DFT results

| crystal | symmetry | system | theory | remark | E_form [eV] |
|---|---|---|---|---|---|
| Sn5Ge11 | P1 | neutral Sn vacancy (site 1 of 5), 48-atom cell, Ge-rich | r2SCAN | - | 0.61 |
| Mg5Pt2 | P-1, #2 | neutral V_Mg (next to 8 Mg and 4 Pt), 28-atom host supercell, Pt-rich regime | r²SCAN-L | doubtful: it includes the strain energy of another functional's geometry | 0.38 |